Calculated properties

Compound  Space group  Case  Method  Remark  Result
orthorhombic Ta2SrO6  Pnma  hole-type charge carriers  r2SCAN with spin–orbit coupling  The holes are so heavy that they may hop rather than move in bands, which the calculation assumes  Seebeck coefficient at 900 K (doping 1e+18 per cm³) 864 μV/K; Seebeck coefficient at 900 K (doping 1e+19 per cm³) 666 μV/K; Seebeck coefficient at 900 K (doping 1e+20 per cm³) 467 μV/K; Seebeck coefficient at 900 K (doping 1e+21 per cm³) 269 μV/K
monoclinic Hf3Ca2O8  C2/m  electron carriers  r2SCAN with spin–orbit coupling  -  Seebeck coefficient at 900 K (doping 1e+18 per cm³) -682 μV/K; Seebeck coefficient at 900 K (doping 1e+19 per cm³) -484 μV/K; Seebeck coefficient at 900 K (doping 1e+20 per cm³) -292 μV/K; Seebeck coefficient at 900 K (doping 1e+21 per cm³) -137 μV/K
anti-K2NiF4-type Ca4Sb2O  -  hole-type charge carriers  r2SCAN with spin–orbit coupling  -  Seebeck coefficient at 900 K (doping 1e+18 per cm³) 579 μV/K; Seebeck coefficient at 900 K (doping 1e+19 per cm³) 387 μV/K; Seebeck coefficient at 900 K (doping 1e+20 per cm³) 200 μV/K; Seebeck coefficient at 900 K (doping 1e+21 per cm³) 70 μV/K
InGeS3  P-31m  electrons  HSE06 with spin–orbit coupling  -  Seebeck coefficient at 900 K (doping 1e+18 per cm³) -439 μV/K; Seebeck coefficient at 900 K (doping 1e+19 per cm³) -246 μV/K; Seebeck coefficient at 900 K (doping 1e+20 per cm³) -95 μV/K
BaAgSeF  P4/nmm  holes  HSE06 with spin–orbit coupling  -  Seebeck coefficient at 900 K (doping 1e+18 per cm³) 670 μV/K; Seebeck coefficient at 900 K (doping 1e+19 per cm³) 472 μV/K; Seebeck coefficient at 900 K (doping 1e+20 per cm³) 279 μV/K; Seebeck coefficient at 900 K (doping 1e+21 per cm³) 116 μV/K
tetragonal ordered Hg0.25Cd0.75Te  I-42m  hole-type charge carriers  r2SCAN with spin–orbit coupling  The undoped crystal's own electrons and holes change the coefficient by 10 μV/K or more up to 10¹⁸ per cm³ at 600 K and up to 10¹⁹ at 900 K, and the second set's often at heavier doping and lower temperature too. Those values hang on the gap, and on giving electrons and holes the same relaxation time. r2SCAN usually makes a gap too narrow. HSE06 gives these bands a gap of 0.87 eV  Seebeck coefficient at 900 K (doping 1e+18 per cm³) 34 μV/K; Seebeck coefficient at 900 K (doping 1e+19 per cm³) 396 μV/K; Seebeck coefficient at 900 K (doping 1e+20 per cm³) 226 μV/K; Seebeck coefficient at 900 K (doping 1e+21 per cm³) 89 μV/K
monoclinic BaSCNCl  P21/m  hole-type charge carriers  HSE06 with spin–orbit coupling  -  Seebeck coefficient at 900 K (doping 1e+18 per cm³) 809 μV/K; Seebeck coefficient at 900 K (doping 1e+19 per cm³) 610 μV/K; Seebeck coefficient at 900 K (doping 1e+20 per cm³) 412 μV/K; Seebeck coefficient at 900 K (doping 1e+21 per cm³) 218 μV/K
orthorhombic La3SiN4F  Pnma  electron carriers  HSE06 with spin–orbit coupling  -  Seebeck coefficient at 900 K (doping 1e+18 per cm³) -661 μV/K; Seebeck coefficient at 900 K (doping 1e+19 per cm³) -463 μV/K; Seebeck coefficient at 900 K (doping 1e+20 per cm³) -269 μV/K; Seebeck coefficient at 900 K (doping 1e+21 per cm³) -100 μV/K